InLu3O4F4 in P1, triclinic was studied in LDA (remark: doubtful: it includes the strain energy of another functional's geometry), where its enthalpy of formation equals -3.68 eV atom⁻¹.